Calculated properties

When an O atom (neighbours Zn at 2.02 Å (which has 4 O), In at 2.11 Å (5 O), In at 2.12 Å (5 O), In at 2.27 Å (5 O); 2.54 Å from the defect) at an O vacancy (charge +2; the missing O was bonded to 3 In; nearest metals In at 2.1 Å, In at 2.2 Å, In at 2.2 Å, Zn at 3.0 Å and In at 3.2 Å) in amorphous InGaZnO4 (1 eV broadening, energy scale calibrated to ZnO's measured peak) is calculated with r2SCAN with a full core hole (remark: such values missed their lab check; a learned potential made the glass), the X-ray absorption onset E<sub>onset</sub> at the O K edge (0.25 Mb criterion) is 531.53 eV, the intensity-weighted mean energy of the O K-edge absorption (528–548 eV) is 538.27 eV, the 1st peak energy in O K-XANES (of 3 peaks) is 533.5 eV, the O K-edge XAS peak position (peak 2 of 3) is 536.8 eV and the O K-edge XAS peak energy E<sub>peak</sub> (3rd of 3) is 542.4 eV.